Computed values

| Compound | Space group | System | Theory | Remark | Result |
|---|---|---|---|---|---|
| monoclinic Mo1 Se2 Te2 W1 | Cm | - | r2SCAN+D3(BJ) | - | hole mass (harmonic mean over directions) 1.387 m_e |
| monoclinic Br2 Nb1 Se2 | C2/m | - | DD-RSH-CAM | - | calculated widest gap near the Fermi level 2.158 eV; calculated gap between filled and empty levels 2.158 eV |
| W2SSe2Te | P3m1 | As substituting for Se (site 2 of 2), 1 in 8 | r2SCAN+D3(BJ) | - | lattice constant a 3.331 Å; lattice constant c 13.01 Å; mean distance from the doped site to its 3 nearest neighbours 2.557 Å; change in volume per atom -0.693 % |
| trigonal Ag6 Cl1 F3 Mo2 O7 | P3m1 | H$_\text{O}$ center (site 2 of 3), on 1 of 14 sublattice sites | HSE06 | doubtful | calculated widest gap near the Fermi level 2.166 eV |
| tetragonal Ni1 P2 Si1 | P-4m2 | neutral V$_\text{P}$ center, calculated in a cell of 32 atoms | r2SCAN | - | density of states within about 0.4 eV of the Fermi level 0.411 states/eV per atom |
| Ag1 Au1 Mg2 | - | (110) slab, t ≈ 9 Å, outermost Ag atoms replaced with Pd | HSEsol | doubtful: the k-mesh, or the interpolation on it, may be too coarse | work function 4.09 eV |
| orthorhombic Na2 S6 Sn2 Zn1 | Fdd2 | In$_\text{Sn}$ center, on 1 of 8 sublattice sites | HSE06 | - | substitution energy 0.97 eV |
| tetragonal Mg2 Pb1 Zr1 | P4/mmm | - | LAK | - | calculated band gap 0.00 eV |